1. La2Ge2Te in R-3m: PET-OMAD-S (machine-learned potential) (remark: without LO-TO splitting) maximum zone-center phonon frequency (no LO-TO splitting) 184 cm^-1
2. Cd1 O3 V1 in Cmcm: HSE06 (remark: without LO-TO splitting) maximum zone-center phonon frequency (no LO-TO splitting) 989 cm^-1